{"formula": "low-density amorphous InGaZnO4 (4.75 g/cm³)", "case": "Ga atom (bonded to 4 O; 3.52 Å from the defect) at an O vacancy (charge +2; the missing O was bonded to 1 In and 2 Ga; nearest metals Ga at 1.9 Å, Ga at 2.0 Å, In at 2.4 Å, Ga at 3.3 Å and Ga at 3.5 Å)", "xc": "r2SCAN", "remark": "such values missed their lab check; a learned potential made the glass", "quadrupole coupling C_Q of ⁷¹Ga [MHz]": -35.2, "field-gradient asymmetry η": 0.62}